compound, symmetry, functional, band gap at 300 K using r2SCAN phonons [eV]
KMgBi, P4/nmm, "HSE06's gap, shifted by Allen-Heine-Cardona theory (r2SCAN) and a learned potential's expansion (of a structure that only it relaxed)", 0.79